Simulation summary

hybrid DFT (HSE06) gives the neutral point defect V_Ti (site 1 of 3) in Ti5O in C2/c (cell size N_atoms = 36) an electronic density of states near the Fermi level (within about 0.4 eV) of 0.505 states/eV per atom.